HSE06 on r2SCAN geometries gives Ge [Fd-3m] (in biaxial tension in (110), equal strains in the plane, free along its normal) (remark: not checked against measurements; a rough estimate, from a coarse k-mesh) a theoretical biaxial strength estimated at the peak-stress strain from r2SCAN of 13.0 GPa.

B2GP-PLYP-D3(BJ)//ωB97X-D3(BJ) predicts that gaseous AlMe2(CH2Ph) (name: (benzyl)dimethylaluminium) (remark: not checked against measurements) has an adiabatic EA of 0.18 eV and an anion vertical electron detachment energy (VEDE) of 0.90 eV.

HSE06 ΔSCF on r2SCAN+rVV10 geometries predicts that a C atom (bonded to 2 H, O and C; one of 4 alike) of intact adsorbed Hf(OEt)4 on (0001) surface of β-Si3N4 with NH2 and NH coverages of 6.0 and 6.0 nm⁻² (coverage = 0.67/nm2) (remark: not checked against measurements) has a core-level C 1s binding-energy shift (relative to C bonded to 2 H, O and C in gaseous Hf(OEt)4) of -1.48 eV.

ωB97X-D3(BJ) gives the transition state of the gas-phase reaction HfCpCl3 + cyclo[NHSiH2NHSiH2] → Hf(cyclo[NSiH2NHSiH2])CpCl2 + HCl (singlet path; second reactant: a molecular model of a silazane ring of two Si; surface modeled: silicon nitride) a r(Hf–Cl) for the bond being broken of 3.42 angstrom, a Mayer bond index of the breaking Hf···Cl bond of 0.23, a r(H–N) for the bond being broken of 1.33 angstrom, a Mayer bond index of the breaking H···N bond of 0.31, a Hf-N distance (forming bond) of 2.10 angstrom and a Mayer bond order (MBO) of the Hf–N bond being formed of 0.79.

RPBE predicts that atomic F adsorbed on bare TiN(111), ending in Ti (adsorbate loading of 1.08 per nm²) (remark: the same calculation in r2SCAN+rVV10 missed its lab check; the slab's magnetism is unchecked) has an adsorbate binding energy E_b (more negative = stronger binding) of -5.95 eV and an adsorption energy E_ads, with ½ E(F2) as the adsorbate reference of -4.96 eV.

CCSD(T)//ωB97X-D3(BJ) predicts that electron attachment to an isolated SnCl2(OH)2 molecule with dissociation into neutral SnCl2(OH) and the OH⁻ anion (remark: not checked against measurements) has a thermochemical onset at 0 K of 2.00 eV.

hybrid DFT (HSE06) predicts that the N interstitial (N_i) in corundum (Al2O3) (charge +1, spin 1, about C1 symmetry, nucleus: Al with 5 O at 1.78 to 2.00 Å and 1 N at 1.90 Å, 1.9 Å from the atom with the most spin) (remark: a lower, rearranged state exists; the ground state is unsure) has a Voronoi atomic spin population ρ of 0.032 electrons, a s-orbital spin population in the atom's PAW sphere of 0.006 electrons, a spin-up minus spin-down p occupation in the atom's PAW sphere of 0.014 electrons and an atomic d spin population ρ_d (PAW sphere) of 0.012 electrons.

DFT (r2SCAN) predicts that a Zn atom (bonded to 4 O; 2.57 Å from the defect) at an O vacancy holding one H (charge +1; as H on metal; the missing O was bonded to 2 Ga and 2 Zn; nearest metals Zn at 1.7 Å, Ga at 1.7 Å, Ga at 2.3 Å, Zn at 2.6 Å and Zn at 3.6 Å) in amorphous InGaZnO4 (remark: not checked against measurements; a learned potential made the glass; without the cell's charged background, about 0.2 eV higher per unit of positive charge; with the core hole its sign may differ) has a Zn 1s binding energy shift without final-state effects, relative to the Zn average in the defect-free film of 0.06 eV and a defect-induced initial-state shift in the Zn 1s binding energy of the same atom of -0.07 eV.

DFT (r2SCAN) gives an O vacancy near the interface of amorphous Al2O3 on amorphous In3GaZn2O8 (0.6 Å into the amorphous In3GaZn2O8 from interface 2, total charge 0, reaction: the O vacancy + H2 → 2 H on its cations) (remark: one path at one site in one model; more than one step, with one saddle converged; a lower spin state wasn't relaxed; not checked against measurements) a ΔE_TS vs. neutral site + H2(g) of 0.98 eV.

r2SCAN+rVV10 predicts that an O atom (in O2; bonded to O, and to Rh of the surface) of reacted O3 (split into O (on Rh) and O2 (on Rh)) on bare Rh(111) surface (coverage = 1.01/nm2) (remark: other products may be lower) has an interatomic distance between bonded O atoms of 1.41 angstrom, an O–Rh bond length to the surface of 1.96 angstrom and a perpendicular height above the outermost heavy atom of the adsorbate-free substrate of 1.9 angstrom.

optB88-vdW//rev-vdW-DF2 predicts that *SiF2CH3 → *CH3 + *SiF2 on the Si-terminated (10-12) facet of NbSi2 (remark: not checked against measurements) has an energy of reaction with all species adsorbed separately of 0.09 eV.

DFT (r2SCAN) gives the In interstitial (In_i) in polar orthorhombic HfO2 [Pca21] (ground-state configuration along the migration path) (remark: depends on the cell's size; not checked against measurements) a lowest principal value of the force dipole tensor at defect charge q = +3, Fermi level at the top of the valence band (positive when it dilates the crystal) of 26.3 eV, a P_2 (principal elastic dipole components ordered P_1 ≤ P_2 ≤ P_3, positive = expansive), q = +3, E_F = E_VBM of 31.9 eV and a largest eigenvalue of the defect force-dipole tensor at charge +3, with the Fermi level at the valence band edge (positive when the defect expands the lattice) of 50.5 eV.

LDA on r2SCAN+rVV10 geometries predicts that an unsupported (100) nanosheet comprising 6 cationic layers of m-Hf0.5Zr0.5O2 (P21/c) (Hf and Zr ordered on alternate planes, 1 peroxide-forming O added to each side of the 27 Å² slab cell) (remark: not checked against measurements) has an E_surf (mean of both faces, relative to the crystal and free O2 at 0 K) of 1.93 J m-2, a total energy referenced to the bulk monoclinic (P21/c) crystal and isolated O2 molecules at T = 0 K of 552.2 meV per cation, an adsorption energy per O atom as peroxide, relative to the bare film and O2 (negative if favorable) of 0.030 eV and a magnitude of the vacuum-level offset between the two faces of 0.87 eV.

binary-encounter-Bethe (BEB) theory on Hartree-Fock orbitals with an ωB97M-V threshold gives gaseous BCl(OtBu) (name: (tert-butoxo)chloroboron) (remark: not checked against measurements) a ⟨σ_ion v⟩ for Maxwellian electrons at kT_e = 2 eV of 3.8e-16 m³/s, a ⟨σ_ion v⟩ for Maxwellian electrons at kT_e = 3 eV of 2.7e-15 m³/s, a ⟨σ_ion v⟩ for Maxwellian electrons at kT_e = 5 eV of 1.8e-14 m³/s and a ⟨σ_ion v⟩ for Maxwellian electrons at kT_e = 10 eV of 1e-13 m³/s.

LC-ωPBE-D3(BJ)/SMD//B3LYP-D4 predicts that the aqueous cleavage of the Si-O bond of Si(OCH2CH3)3-OCH2CH3 by water (3 further explicit waters, in pure water, associative path) (remark: this method missed its lab check; in ωB97M-V/SMD it lies below a neighboring minimum, so is no barrier from that side) has a ΔG(TS2, 2 H transfers) vs. separated reactants at 25 °C of 96.1 kJ/mol and a G(TS3) − G(separated reactants) at 25 °C for Si–O bond breaking with 2 H transfers of 96.3 kJ/mol.

PBE0-D3(BJ)//ωB97X-D3(BJ) predicts that e + TiF3(OH) → F + TiF2(OH)+ + 2e (dissociative ionization, gas phase) (remark: not checked against measurements) has a thermochemical onset at 0 K of 14.22 eV.

RPBE//rev-vdW-DF2 predicts that hcp MoH (remark: not checked against measurements) has a heat of formation of 0.06 eV atom⁻¹.

LDA + Kubo-Greenwood on PBEsol geometries gives randomly distributed substitutional Si on Ir sites in IrSi [Pnma] (Ir-site fraction 12%, overall site fraction 6.0/100, no phonons, direction-averaged) (remark: not checked against measurements; part may come from the host's own distortion; a cell changed shape, which a film might not allow) a residual resistivity ρ_0 of 255 uOhm cm and a residual resistivity per unit defect concentration of 42 μΩ cm per % of sites.

RPBE gives the Σ31 (651)[-111] symmetric tilt grain boundary in bcc Ta (remark: not checked against measurements; may depend on the cell's size) a work of separation, W_sep of 3.75 J m-2.

rev-vdW-DF2 gives CCHOH(ads) on Ru(0001) a nearest-neighbour C_ads–Ru_surf distance of 2.01 angstrom, a C–C bond length in the adsorbate of 1.40 angstrom, an adsorbate C–H bond length of 1.09 angstrom, an adsorbate C–O bond length of 1.35 angstrom and an adsorbate O–H bond length of 0.99 angstrom.

DFT (r2SCAN) predicts that a Zn–C defect pair (Zn_Si–C_Si) in Si-I (defect charge -2, point group C3v) has a mean C–Si distance over 3 neighbors of the defect C atom in a 64-site cell with one k-point of 1.946 angstrom and a total magnetic moment (spin contribution) of 0 Bohr magnetons.

B3LYP-D4/C-PCM gives the first intermediate in the aqueous cleavage of the B-O bond of B(OH)2-OSi(OH)3 (a cluster model of borosilicate glass) by HF2⁻ with NH4⁺ (3 further explicit waters, etchant at 1 mol/L, its parts already together, associative path; at this point: adduct) a B–O distance to the leaving group of 1.447 angstrom, a length of the new B-F bond of 1.456 angstrom and a ∠(new ligand–central atom–leaving group) of 107 °.

PBE0-D3(BJ)/SMD//B3LYP-D4 predicts that acid hydrolysis of the Si–F bond in Si(OH)F2-F by aqueous H3O⁺ (with 3 extra explicit water molecules and 1 M etchant, via an associative route) (remark: this method missed its lab check; the change with temperature is unreliable; probably too high, as the hydronium must stay beside the bond) has a log10 of the Eyring rate constant per bond (s⁻¹) at 80 °C and 1 M etchant of -0.1 and a log10 of the Eyring rate constant per bond (s⁻¹) at 160 °C and 1 M etchant of 0.3.

DFT (r2SCAN) predicts that an In atom (bonded to 4 O and 1 H; to 5 O without the defect; 1.92 Å from the defect) at an O vacancy holding one H (charge +1; as H on metal; the missing O was bonded to 1 In and 2 Zn; nearest metals Zn at 1.9 Å, In at 2.0 Å, Zn at 2.0 Å, In at 3.2 Å and Zn at 3.3 Å) in a-In-Zn-O (cation ratio In:Zn = 1:2) (remark: not checked against measurements; a learned potential made the glass; without the cell's charged background, about 0.2 eV higher per unit of positive charge; with the core hole its sign may differ) has an In 1s binding energy shift without final-state effects, relative to the In average in the defect-free film of 0.76 eV and a defect-induced initial-state shift in the In 1s binding energy of the same atom of 0.53 eV.